Crystal, Space group, Functional, Mean atomic volume [A^3/atom]
Ru₃TaSi₂, P4/mmm, DFT (r2SCAN), 13